ordered zinc blende InGaAs₂, P hopping between interstitial positions, singly positive; r²SCAN; migration barrier (within the (0 0 1) plane) 0.84 eV; upper bound on the migration barrier (in all three dimensions) 1.04 eV
polar orthorhombic HfO₂, K hopping between interstitial positions, singly positive; RPA+ on HSE06's orbitals (remark: this method missed its lab check); migration barrier (along [1 0 0]) 1.67 eV
tetragonal Cu2 Ge1 Mg1 Se4 (I-42m), Cu hopping between interstitial positions, ion charge: 1, path: the easiest; HSE06 on a learned potential's paths; migration barrier 0.39 eV
zinc blende AlAs, H hopping between interstitial positions, singly positive; r²SCAN; migration barrier (in all three dimensions) 0.50 eV
MgP4 (P21/c), Mg migration by the interstitial mechanism, charge: 2, path: the easiest; HSE06 on a learned potential's paths; migration barrier 0.55 eV
triclinic La1 Mn2 O12 Sr3 W2 (P1), Sr vacancy diffusion, ion charge: 2, path: the easiest; r2SCAN+U on a learned potential's paths; migration barrier 2.55 eV
β-Si₃N₄, Ga hopping between interstitial positions, singly positive; r²SCAN (remark: this method missed its lab check); migration barrier (along [0 0 1]) 0.03 eV
zircon-type HfSiO₄, Na hopping between interstitial positions, singly positive; HSE06; migration barrier (along [0 0 1]) 0.17 eV